crystal  symmetry  system  method  remark  result
GaAlAs2 (P-4m2) containing 1.4×10²¹ Be atoms/cm³ in place of 12.5% of the Ga atoms  -  ordered alloy, periodically repeated neutral dopants, lattice constants fixed at the undoped r2SCAN values, no SOC  HSE06 on r2SCAN geometries  not checked against measurements  shift of the valence band edge on doping (aligned at the host's cores) 0.124 eV; spectral weight kept by the valence band edge 99 %; share of the valence band edge on Be 1.2 %; shift of the conduction band edge on doping (aligned at the host's cores) 0.169 eV; spectral weight kept by the conduction band edge 96 %; share of the conduction band edge on Be 2.2 %
SiHOCH3(ads) → CH3O(ads) + SiH(ads) on ZrSi2(021) (Si termination, axis order c < a < b)  -  -  harmonic transition-state theory on r2SCAN+rVV10//rev-vdW-DF2  the same calculation in rev-vdW-DF2 missed its lab check on barriers  log10 of the forward rate constant in s⁻¹ (200 °C) 7.3; log10 of the forward rate constant in s⁻¹ (300 °C) 8.4; log10 of the forward rate constant in s⁻¹ (400 °C) 9.1; log10 of the backward rate constant in s⁻¹ (300 °C, per site at unit coverages) -0.5
amorphous oxide with a metal composition of In:Ga:Zn = 5:1:3  -  O atom (bonded to 2 In and 2 Zn; 2.55 Å from the defect) (the lower in coupling of 2 such) at an O vacancy with one H 3.0 Å away (charge -1; as H on metal; the missing O was bonded to 1 Ga and 2 Zn; the metals nearest to the vacant site are Ga at 1.6 Å, Zn at 1.7 Å, Zn at 2.0 Å, Zn at 3.0 Å and Zn at 3.2 Å)  HSE06 on r2SCAN geometries  such values missed their lab check; a learned potential made the glass; it may ionize in a larger cell; metals trap two of the electrons, and in HSE06 such forms are almost never as stable as charge +1  quadrupole coupling C_Q of ¹⁷O 1.50 MHz
bare Ge(100) slab with p(2×2) dimer buckling  -  surface Ge atom (bonded to 2 Ge, and to O of the adsorbate; 0.2 Å above the adsorbate-free surface's top heavy atom) beside adsorbed atomic O, coverage 0.78 × 10¹⁴ cm⁻²  r2SCAN+rVV10  a bond of the surface opens  bond length Ge-Ge 2.59 Å; bond length Ge-O (to the adsorbate) 1.85 Å
2H-AlN  -  Sc–H defect pair (Sc_Al–H_i), charge -1, atom: Al with 1 H at 1.78 Å and 4 N at 1.88 to 1.96 Å, 1.8 Å from the defect  HSE06 ΔSCF on r2SCAN geometries  such values missed their lab check, which had only other elements  core-level Al 2p binding-energy shift (relative to the perfect crystal) -0.74 eV
a-InGaO (In:Ga = 2:1)  -  O atom (bonded to 2 In and 1 Ga at 1.85 to 2.18 Å), sample 5, generated by quenching, no defect introduced  r2SCAN with semicore states  such values missed their lab check; a learned potential made the glass  quadrupole coupling C_Q of ¹⁷O 4.71 MHz
adsorbate-free Ru(0001)  -  band of the antisymmetric Si-Cl stretch of Cl bonded to Ru and Si (one mode per cell) at the reacting site after the step SiCl4 → SiCl3* + Cl*, 1.0 nm² surface cell  rev-vdW-DF2  such values missed their lab check in r2SCAN+rVV10; the product may have lower forms  harmonic wavenumber 357 cm-1
GaP  P6_3mc  decohesion between adjacent (10-10) planes, wurtzite, cleaved across the 2.22 Å interlayer spacing, mixed Ga/P termination on both faces  PBEsol on rescaled r2SCAN geometries  not checked against measurements  relaxed work of separation (both faces together, in the 1×1 cell) 1.516 J/m²; rigid work of separation (both faces together, unrelaxed) 2.43 J/m²; peak traction (in rigid separation, estimated at r2SCAN's peak opening) 18.1 GPa